When a neutral Ta vacancy (8-fold site) in Ta8W (I4/mmm) (27-atom cell, W-rich) is calculated with optB88-vdW (remark: doubtful: it includes the strain energy of another functional's geometry), the E_form is 2.91 eV.
When Bi_Co in Heusler Co2FeGe (substitution level 1/16) is calculated with r2SCAN, the length of lattice vector a is 5.821 Å, the avg. dopant–NN distance (8 neighbors) is 2.710 Å and the ΔV_atom/V_atom is 6.302 %.
When Sn2NbZrTe2Se6 (Pm, no. 6) is calculated with r²SCAN+D3(BJ), the theoretical E_g is 0.00 eV.
When a (11-20)-oriented Hg2Ca surface (P6/mmm, no. 191) (9.8 Å thick film) is calculated with r2SCAN, the electron work function is 3.83 eV.
When the (10-10) surface of Sc2Pt3Sn (P-3m1) (4.0 Å film) is calculated with r2SCAN, the surface energy is 1.32 J m-2.
When Ta_Zr (site 2 of 3) in ordered Zr0.75Ti0.25Sb0.5As0.5 (P3m1, no. 156) (substitution level 1/12) is calculated with r2SCAN, the N(E) within ~0.4 eV of E_F is 0.361 states/eV per atom.
We ran N12 on neutral V_Rh (site 1 of 4) in Rh8Y3Mg (Cm, no. 8) (36-atom supercell, elemental reference states) (remark: doubtful: it includes the strain energy of another functional's geometry) and found that its E_form is 2.11 eV.
We ran r²SCAN+rVV10+SOC on SnPt4Sc5 (P4/mmm, no. 123) and found that its theoretical E_g is 0.00 eV.
When As_Te (site 1 of 4) in ordered Cd0.625Hg0.375Se0.5Te0.5 (Pm, no. 6) (substitution level 1/8) is calculated with MS-B86bl (remark: doubtful: it includes the strain energy of another functional's geometry), the substitution energy E_sub is 1.50 eV.
We ran rev-vdW-DF2 on a neutral Se-on-S antisite (next to 6 Cd) in Cd2SnS2Se (P3m1) (24-atom cell, from the pure elements) and found that its E_form is 0.30 eV.
When ZnCdGeO4 (Cm, no. 8) is calculated with PBEsol+SOC, the theoretical largest energy gap near the Fermi level is 0.541 eV and the theoretical highest occupied to lowest unoccupied eigenvalue gap is 0.541 eV.
We ran PBEsol on a (010)-oriented GaZn2LaGe surface (Imm2, no. 44) (6.4 Å thick film) (remark: doubtful) and found that its N(E) within ~0.2 eV of E_F is 0.593 states/eV per atom.
When Sb_Hg in HgAg2SiS4 (I-42m, no. 121) (substitution level 1/4) is calculated with HSE06 (remark: doubtful), the net magnetic moment of the simulation cell (spin only) is 0.249 Bohr magnetons and the max. atomic spin moment m_s is 0.113 Bohr magnetons.
We ran r²SCAN+SOC on a (100)-oriented Pt4Ta surface (I4/m, no. 87) (12.5 Å thick film) (remark: doubtful: it includes the strain energy of another functional's geometry) and found that its surface energy is 2.42 J m-2.
When Ga3Ir4ScLa2 (C222, no. 21) is calculated with r2SCAN, the length of lattice vector a is 6.008 Å, the length of lattice vector b is 6.009 Å and the c lattice constant is 10.82 Å.
We ran HISS on B substituting for Ga in In3GaSb4 (I-42m) (1 in 4) and found that its theoretical largest energy gap near the Fermi level is 0.789 eV and its theoretical highest occupied to lowest unoccupied eigenvalue gap is 0.789 eV.
When a (110)-oriented CrSr2BaF8 surface (P-1, no. 2) (7.1 Å thick film) is calculated with HISS, the conduction band minimum below the vacuum level is 1.26 eV.
When Ir2Ba4O9 (P-3m1, no. 164) is calculated with r2SCAN, the length of lattice vector a is 5.863 Å, the c lattice constant is 8.064 Å, the ρ_calc is 7.456 g/cm3, the mean nearest-neighbour distance is 2.165 Å and the mean interatomic distance between barium and its 6 nearest neighbouring atoms is 2.786 Å.
When ordered Hg0.5Zn0.5S0.5Se0.5 (Pm, no. 6) is calculated with HSE06, the theoretical largest energy gap near the Fermi level is 0.975 eV and the theoretical highest occupied to lowest unoccupied eigenvalue gap is 0.975 eV.
When ordered ZnS0.5Se0.5 (Pmn21, no. 31) is calculated with r2SCAN, the volume per atom is 21.0 Å³/atom.
We ran PBEsol on TiAg2K2S4 (P1, no. 1) and found that its photon energy at which the absorption coefficient reaches 10 μm⁻¹ is 1.957 eV, its reflectance R at λ = 589 nm is 25.45 %, its index of refraction at 589 nm is 2.891, its optical extinction coefficient at a wavelength of 589 nm is 0.611, its index of refraction at 193 nm is 1.884 and its optical extinction coefficient at a wavelength of 193 nm is 1.286.
We ran MS-PBEl on Co substituting for Ru in TiRuAl5 (P4/mmm) (1 in 4) and found that its N(E) within ~0.4 eV of E_F is 0.409 states/eV per atom.
We ran LDA on the (010) surface of CaH2F4 (Fddd) (12.6 Å film) and found that its theoretical direct band gap is 6.979 eV.
We ran PBEsol on a neutral Pt interstitial in BaPt2Zn2 (I4/mmm) (25-atom cell, from the pure elements) and found that its E_form is 1.22 eV.
When GaCeO3 (Pnma, no. 62) is calculated with r2SCAN, the max. atomic spin moment m_s is 0.944 Bohr magnetons.
We ran r2SCAN on neutral V_Zr in a sheet of ZrI2 (36 atoms/cell) and found that its net magnetic moment of the simulation cell (spin only) is 2 Bohr magnetons and its max. atomic spin moment m_s is 0.363 Bohr magnetons.
We ran OFR2 on Hf6CN5 (P2/m, no. 10) and found that its N(E) within ~0.4 eV of E_F is 0.260 states/eV per atom.
We ran PBEsol on In_W in D019 Ir3W (substitution level 1/6) and found that its N(E) within ~0.4 eV of E_F is 0.454 states/eV per atom.
When Mg3Y3Pd2Au (P-62m) is calculated with r²SCAN-L (remark: doubtful: it includes the strain energy of another functional's geometry), the formation energy from the elements is -0.66 eV per atom.
We ran r2SCAN on PdCr3 (Pm-3n, no. 223) and found that its ν_VRH is 0.396, its polycrystalline longitudinal sound velocity is 6.134 km s⁻¹, its transverse sound velocity v_t of the polycrystalline aggregate is 2.543 km s⁻¹ and its Debye temperature Θ_D from the average sound velocity is 371.0 K.
We ran r2SCAN on the (100) surface of YOs2Si2 (I4/mmm) (6.2 Å film) and found that its N(E) within ~0.2 eV of E_F is 0.706 states/eV per atom.
We ran HSE12s on the (11-20) surface of PbMn2Cl6 (P-31m) (9.7 Å film) and found that its conduction band minimum below the vacuum level is 3.24 eV.